Co (0001), bare, reaction Hacac → C5H7O2* + H* (by C-H scission; Hacac = acetylacetone (enol)), 0.84 nm² cell by optB88-vdW//r²SCAN+rVV10 (remark: r2SCAN+rVV10 missed its lab check on barriers) -> activation barrier (from the adsorbed state) 0.42 eV, transition-state energy (relative to the separated reactants) -0.59 eV
α-cristobalite SiO2(101) with 4.9 single silanols per nm², reaction O-AlMe(OiPr)* + O → O-Al(OiPr)(CH2)* + OH (hydrogen abstraction by a radical; following O-H* + AlMe2(OiPr) → O-AlMe(OiPr)* + CH4; the grafted Al is bonded to one O and one OH of the surface), 1.63 nm² cell by RPBE//r²SCAN+rVV10 (remark: not checked against measurements; a lower path may exist) -> activation barrier (from the adsorbed state) 0.05 eV, transition-state energy (relative to the separated reactants) -0.04 eV, reverse barrier (from the adsorbed products) 0.23 eV, overall barrier (largest rise from any state to a later one, desorption included) 0.06 eV
Si(100)-(2×1) with one OH and one H on each dimer, all OH on the same side of the dimer row, etch step (*Si)2(*SiH)Si(OH) + H2O(g) + H2O(g) → (*Si)(*SiH)Si(OH)2 + *SiH + H2O(g) (H2O breaking the Si-Si back bond, with a second H2O as the proton's relay), 1.18 nm² cell by HSE06-D3(BJ)//r²SCAN+rVV10 (remark: r2SCAN+rVV10 missed its lab check on barriers; a higher saddle may lie on the way) -> activation barrier (from the adsorbed state) 1.89 eV, transition-state energy (relative to the separated reactants) 0.59 eV, reverse barrier (from the adsorbed products) 1.36 eV
clean (001) surface of C54-TiSi2, reaction hexyne → C6H9* + H* (by C-H scission; hexyne = 3-hexyne), 1.57 nm² cell by RPBE//r²SCAN+rVV10 (remark: r2SCAN+rVV10 missed its lab check on barriers; the adsorbed molecule has a nearly broken bond; the slab has a lower form) -> activation barrier (from the adsorbed state) 0.67 eV